With PBEsol, we obtain for the Sc₃C(112̄0) surface (R3̄m, rhombohedral) (9.8 Å slab) a calculated band gap of 0.00 eV.
Calculations on the Pb₃S₂Se(010) surface (C2/c, monoclinic) (12.7 Å slab) with sX-LDA yield a calculated band gap of 1.34 eV.
With PET-MAD-S 1.6 (machine-learned potential), we obtain for a Sn dopant on a Mg site (Sn_{Mg}) in Rh₃WMg₂ (P4/mmm, tetragonal) (substituted fraction x = 1/8) a substitution energy of -0.38 eV.
With MS-B86bl, we obtain for neutral Se on the W site (Se_{W}) in WTaS₂Se₂ (P3m1, trigonal) (24-atom supercell, referenced to the pure elements) (remark: doubtful: it includes the strain energy of another functional's geometry) a formation energy of 5.05 eV.